PBEsol gives Pd5Zn4Al [P4/mmm] (remark: without LO-TO splitting) an ω_max(Γ) of 296 cm^-1.

PBEsol predicts that Ru6 V5 Zn1 [Cmmm] (remark: without LO-TO splitting) has an ω_max(Γ) of 293 cm^-1.

PBEsol gives Ag3 Au4 In2 [C2/m] (remark: without LO-TO splitting) an ω_max(Γ) of 147 cm^-1.

PET-OMAD-S (machine-learned potential) gives Au3 Sn3 Zn1 [R-3] (remark: without LO-TO splitting) an ω_max(Γ) of 156 cm^-1.

MEAM (force field) predicts that Co3 Pt1 [I4/mmm] (remark: without LO-TO splitting) has an ω_max(Γ) of 236 cm^-1.

EAM (force field) gives Mo5 Ti2 [R-3m] (remark: without LO-TO splitting) an ω_max(Γ) of 294 cm^-1.

MACE-MPA-0 (machine-learned potential) gives Br5 K2 Li3 [C2/m] (remark: without LO-TO splitting) an ω_max(Γ) of 322 cm^-1.

PBEsol gives Au2 Pd1 Sn6 [C2/m] (remark: without LO-TO splitting) an ω_max(Γ) of 180 cm^-1.

PBEsol gives Sc4FeBi [C2/c] (remark: without LO-TO splitting) an ω_max(Γ) of 277 cm^-1.

MACE-MPA-0 (machine-learned potential) predicts that Ba2 La1 O6 Rh1 [Fm-3m] (remark: without LO-TO splitting) has an ω_max(Γ) of 683 cm^-1.

PBEsol predicts that Al1 Au1 Li1 Sc1 [F-43m] (remark: without LO-TO splitting) has an ω_max(Γ) of 380 cm^-1.

MACE-MPA-0 (machine-learned potential) predicts that vanadium tetraphosphide (VP4) [C2/m] (remark: without LO-TO splitting) has an ω_max(Γ) of 463 cm^-1.